First-principles data

Sr₂ScTaO₆ [P4/mmm, #123] / PBEsol (remark: doubtful) / hole mass (harmonic mean over directions): 1.518 m_e